cubic CaF2, vacancy–La complex (v_F–La_Ca), lowest-energy configuration for each charge state
functional: HSE
remark: not checked against measurements
relaxation volume (charge -1, Fermi level at the valence band top): 19.4 Å³
relaxation volume (charge -1, Fermi level at the conduction band bottom): 7.2 Å³

cubic BN, vacancy–F complex (v_N–F_N), minimum-energy geometry along the jump path
functional: HSE
remark: the pair may not be bound; a rival form or path lies close; not checked against measurements
relaxation volume (charge +3, Fermi level at the valence band top): 3.7 Å³
relaxation volume (charge +3, Fermi level at the conduction band bottom): 5.3 Å³